DFT results

* Al₃CuPt₂ [P-4m2], neutral V_Al center (next to 5 Al, 1 Cu and 4 Pt), 24-atom cell, from the pure elements: DFT-HSE06 (remark: doubtful: it includes the strain energy of another functional's geometry) energy of formation 2.65 eV